Computed values

With ωB97X-D3(BJ), we obtain for an intermediate of the gas-phase ligand exchange Ti(CH3)2Cl2 + Al(CH3)3 → Ti(CH3)3Cl + Al(CH3)2Cl (singlet, with both the old and the new bonds) a Ti-Cl distance (bond that the reaction breaks) of 2.49 Å, a Ti-Cl Mayer bond order (bond that the reaction breaks) of 0.56, a Al-C distance (bond that the reaction breaks) of 2.06 Å, a Al-C Mayer bond order (bond that the reaction breaks) of 0.66, a Ti-C distance (bond that the reaction forms) of 2.39 Å and a Ti-C Mayer bond order (bond that the reaction forms) of 0.53. With ωB97X-D3(BJ), we obtain for vapor-phase SiCl2 insertion into a bond of Ti(CH3)Cl3 producing Ti(SiCl3)(CH3)Cl2 a Ti-Cl distance (reacting bond in the first reactant) of 2.17 Å, a Ti-Cl Mayer bond order (reacting bond in the first reactant) of 1.15 and a Hirshfeld charge on the Ti in the first reactant of 0.45 e.